DFT results

Compound	Case	Method	Force on chlorine directed back towards the surface at 10.18 fs [eV/Å]	Force on chlorine directed back towards the surface at 22.52 fs [eV/Å]	Force on chlorine directed back towards the surface at 35.72 fs [eV/Å]	Force on chlorine directed back towards the surface at 55.52 fs [eV/Å]	Force on chlorine directed back towards the surface at 77.52 fs [eV/Å]
Si(100)-(2×1), with one H on each dimer atom, then modified (H replaced by Cl: 1.7 per nm²)	recoil ejection of Cl from the surface, kick along the outward normal to the Cl atom, which has 1 Cl-Si bond to the surface and is outermost, 1.18 nm² cell at 0 K, one trajectory after a recoil of 5.013 eV	r2SCAN molecular dynamics	2.57	2.29	1.85	1.05	0.45